Calculated properties

PBEsol run on Li4OI2, isolated sheet finished: electron affinity χ = 1.58 eV
optB88-vdW run on WMoS2Se2 (Cm, no. 8), isolated sheet, number of layers: 1 (remark: doubtful) finished: electron affinity χ = 3.65 eV
WC run on Sc2TiSiO7 (Cm, no. 8), (010) slab, d_slab = 8.7 Å finished: electron affinity χ = 2.48 eV
PBEsol run on Cd3SSeTe (Cm), (010) surface, 8.7 Å film finished: electron affinity χ = 4.16 eV
HSE06@PBE run on ordered MoS1.5Te0.5, isolated sheet (remark: doubtful) finished: electron affinity χ = 4.18 eV
HSE06@PBE run on MgO (Fm-3m), (110) surface, 8.9 Å film finished: electron affinity χ = 2.33 eV; vs expt.: MgO (rocksalt, Fm-3m): electron affinity 0.85 eV (300 K)
PBE0@PBE run on AlAs, (110) film, about 14 Å thick finished: electron affinity χ = 4.03 eV
r2SCAN run on anatase HfO2, (001) slab, d_slab = 5.2 Å finished: electron affinity χ = 1.73 eV; vs expt.: HfO2 (phase not stated): electron affinity 2.7 eV
PBEsol+U run on ZnS, thin film exposing the (10-10) face, approximately 10 Å thick finished: electron affinity χ = 3.58 eV
HSE03 run on ordered PbTe0.5S0.5 (P4/mmm, no. 123), (110) slab, d_slab = 9.4 Å finished: electron affinity χ = 3.89 eV
HSE06 run on BaSrCuO2Br (R3m, no. 160), (11-20) slab, d_slab = 6.1 Å finished: electron affinity χ = 1.39 eV
PBEsol run on monoclinic Cu2GeS3, (010) slab, d_slab = 11.2 Å finished: electron affinity χ = 4.62 eV
MS2 run on 1T-HfS2 (P-3m1), sheet, 3 layers finished: electron affinity χ = 5.26 eV
PBEsol run on GeS, isolated sheet (remark: doubtful: it relaxed to a cell whose proportions differ from the given one's by over 8%) finished: electron affinity χ = 3.52 eV
PBE+D3(BJ) run on HfSnS3Se (Cm, no. 8), isolated sheet, 2 monolayers (remark: doubtful) finished: electron affinity χ = 6.27 eV
PBE+D3(BJ) run on InGaSSe (R3m), sheet, 4 layers (remark: doubtful) finished: electron affinity χ = 4.04 eV
HSE06@PBE run on Ta2O5 (Pmmn), (010) surface, 6.5 Å film finished: electron affinity χ = 3.03 eV; vs expt.: Ta2O5 (phase not stated): electron affinity 3.3 eV
PBEsol run on MoW2S6, sheet finished: electron affinity χ = 4.03 eV
HSE06@PBE run on SrCd2As2 (P-3m1, no. 164), (10-11) slab, d_slab = 6.8 Å finished: electron affinity χ = 2.85 eV
PBE run on ordered Ga0.5Al1.5O3 (R-3, no. 148), (11-20) slab, d_slab = 4.8 Å finished: electron affinity χ = 3.95 eV
HSE06 run on SnGeSSe3, sheet (remark: doubtful) finished: electron affinity χ = 5.35 eV
PBE run on Li2AgCl3 (Immm), (010) surface, 7.9 Å film finished: electron affinity χ = 2.54 eV
SCAN run on BeCd2SSe2 (Imm2, no. 44), (010) slab, d_slab = 18.4 Å finished: electron affinity χ = 4.09 eV
HSE06@PBE run on 2H-WTe2 (P63/mmc, no. 194), isolated sheet, number of layers: 1 finished: electron affinity χ = 3.17 eV